DFT results

β-Si3N4 (0001) facet functionalized with NH2 at 6.0/nm² and NH at 6.0/nm², F atom (in F5W; bonded to W; F-W 1.92 Å) of the adsorbed product of the step N-H* + WF6 → N-WF5* + HF, adsorbate coverage of 0.67 per nm² / r2SCAN ΔSCF on r2SCAN+rVV10 geometries (remark: not checked against measurements; the product may have lower forms) / F 1s initial-state shift vs. W-bound F in WF6(g) -4.98 eV
bare amorphous InGaZnO4, F atom (in a molecule with no bond to the surface; bonded to Cl; 2.0 Å above the adsorbate-free surface's top heavy atom) of intact adsorbed ClF3, coverage 0.86 per nm² / r2SCAN ΔSCF on r2SCAN+rVV10 geometries (remark: not checked against measurements; one small patch, and a learned potential made the glass; partly dissociated, with a bond stretched by over 18%; at best metastable, as a reacted form is lower) / initial-state part of the F 1s shift (relative to F bonded to Cl in gaseous ClF3, 1.61 Å from its heavy neighbour) -1.46 eV
hydroxylated α-Al2O3(0001), with 15.3 bridging OH per nm², F atom (bonded to Mo; accepting an H bond from O; one of 5 alike) of intact adsorbed MoF6, coverage 0.73 per nm² / r2SCAN ΔSCF on r2SCAN+rVV10 geometries (remark: not checked against measurements; a bond of the surface opens) / F 1s initial-state shift vs. Mo-bound F in MoF6(g) -3.07 eV
dehydrated amorphous SiO2 surface exposing strained silicon atoms and bearing 1.4 free OH groups per square nanometer, F atom (in ClF; bonded to Cl) of reacted ClF3 (split into ClFO (with O from the slab, with no bond to the surface) and 2 × F (on Si)), adsorbate coverage of 0.69 per nm² / r2SCAN ΔSCF on r2SCAN+rVV10 geometries (remark: not checked against measurements; one small patch, and a learned potential made the glass; the surface is metastable, as it has a lower form; other products may be lower) / initial-state part of the F 1s shift (relative to F bonded to Cl in gaseous ClF3, the mean over its unlike such atoms) 0.53 eV
clean AlN(10-10) slab, F atom (bonded to W, and to Al of the surface; one of 3 alike) of intact adsorbed WF6, adsorbate coverage of 1.08 per nm² / r2SCAN ΔSCF on r2SCAN+rVV10 geometries (remark: not checked against measurements; partly dissociated, with a bond stretched by over 18%; at best metastable, as a reacted form is lower) / F 1s initial-state shift vs. W-bound F in WF6(g) -1.20 eV
bare Co(0001) surface, F atom (bonded to Mo; F-Mo 1.86 Å) of intact adsorbed MoF6, adsorbate coverage of 1.19 per nm² / r2SCAN ΔSCF on r2SCAN+rVV10 geometries (remark: not checked against measurements; at best metastable, as a reacted form is lower) / initial-state component of the F 1s binding energy shift with respect to F bound to Mo in gaseous MoF6, vacuum-referenced by adding the adsorbate-free surface's work function -1.96 eV
amorphous HfO2 with 6.7 OH groups/nm², F atom (bonded to Cl, and to Hf of the surface) of intact adsorbed ClF3, adsorbate coverage of 0.84 per nm² / r2SCAN ΔSCF on r2SCAN+rVV10 geometries (remark: not checked against measurements; one small patch, and a learned potential made the glass; at best metastable, as a reacted form is lower) / initial-state part of the F 1s shift (relative to F bonded to Cl in gaseous ClF3, 1.71 Å from its heavy neighbour) -1.18 eV
hafnium zirconate (HfZrO4) (space group Pc), complex formed by a fluorine substitutional on oxygen and a nitrogen substitutional on oxygen, polar orthorhombic phase, Hf and Zr in alternate (001) planes, charge -2, on the O site with 2 Zr at 2.04 to 2.16 Å and 1 Hf at 2.13 Å and the O site with 2 Hf at 2.12 to 2.24 Å and 2 Zr at 2.15 to 2.26 Å, atom: F with 2 Zr at 2.23 to 2.28 Å, 1 Hf at 2.24 Å, 6 O at 2.49 to 2.83 Å and 1 N at 2.83 Å, part of the defect / r2SCAN ΔSCF (remark: such values missed their lab check, which had only other elements) / F 1s initial-state CLS vs. F_O (q = +1) -0.53 eV